Calculations on monoclinic BiSc2Te [C2/m] with r²SCAN yield a D(E) averaged from about 0.4 eV below to about 0.4 eV above E_F of 0.596 states/eV per atom.